Computed values

When GeSiO4 in I41md (-0.5% uniaxial strain along [110]) is calculated with revPBE+D3(BJ), the conduction-band effective mass is 0.34 m₀.

When ordered Ge1.5Si1.5N4 in #174 is calculated with MS2, the conduction-band effective mass is 0.34 m₀.

We ran DFT-PBEsol on MgMn2Se3 in Cmcm and found that its conduction-band effective mass is 0.70 m₀.

When VTa3O10 in #6 (biaxially strained by +1.6% in the (001) plane) is calculated with DFT-PBEsol (remark: doubtful), the conduction-band effective mass is 3.05 m₀.

We ran DFT (LDA) on ScNaK2F6 in #123 (biaxially strained by +0.8% in the (110) plane) (remark: doubtful) and found that its conduction-band effective mass is 4.28 m₀.

We ran PBEsol+U on Hf2BiKO6 in #12 and found that its conduction-band effective mass is 1.26 m₀.

We ran DFT-PBE on Pb6S3SeTe2 in C2/m (remark: doubtful) and found that its conduction-band effective mass is 0.15 m₀.

When Pb3AsPO8 in #160 (at p = 2 GPa) is calculated with DFT (LDA), the conduction-band effective mass is 0.58 m₀.

We ran DFT-PBE on CdZnS2 in R3m (-2.4% uniaxial strain along [0001], other dimensions held) and found that its conduction-band effective mass is 0.15 m₀.

We ran PBEsol+D3(BJ) on alpha-NaH2N ([001] axis strained uniaxially by +4.5%) (remark: doubtful: it relaxed to a cell whose proportions differ from the given one's by over 8%) and found that its conduction-band effective mass is 0.40 m₀.

We ran DFT-PBE on SbTaN2O in #69 and found that its conduction-band effective mass is 0.22 m₀.

When AlYN2 in #187 is calculated with LAK, the conduction-band effective mass is 0.18 m₀.

When TiAl2SrO6 in #155 (at p = 1.5 GPa) is calculated with GLLB-SC (remark: doubtful), the conduction-band effective mass is 2.69 m₀.

We ran PBE+D3(BJ) on ordered Hf0.5Zr0.5S0.75Se1.25 in #156 (biaxially strained by +2% in the (0001) plane) and found that its conduction-band effective mass is 0.51 m₀.

We ran DFT (r2SCAN) on ordered Sn0.5Si0.5O2 in #82 (at the lattice parameters of GeSiO4) and found that its conduction-band effective mass is 0.52 m₀.

When ordered In0.125Ga0.625Al0.25N in #8 is calculated with PBE+D4, the conduction-band effective mass is 0.18 m₀.

When ordered In0.5Al0.5P in #156 is calculated with DFT-PBEsol, the conduction-band effective mass is 0.35 m₀.

When Ga2InScO6 in #146 is calculated with DFT-PBEsol, the conduction-band effective mass is 0.29 m₀.

We ran DFT-PBE on Al2Ga6NP7 in #6 (biaxially strained by -1.6% in the (100) plane) and found that its conduction-band effective mass is 0.17 m₀.

We ran DFT-PBEsol on half-Heusler CoZrAs (remark: doubtful) and found that its conduction-band effective mass is 2.29 m₀.

When BiLi6NaO6 in #166 is calculated with revPBE+D3(BJ), the conduction-band effective mass is 0.48 m₀.

We ran DFT-PBE on HgCdPCl in #25 ((010) in-plane biaxial strain of +2.4%, no out-of-plane cell relaxation) and found that its conduction-band effective mass is 0.19 m₀.

We ran GLLB-SC on ordered BeI1.25Br0.75 in #1 and found that its conduction-band effective mass is 0.90 m₀.

We ran DFT-PBEsol on orthorhombic MgSiN2 in Pna21 and found that its conduction-band effective mass is 0.35 m₀.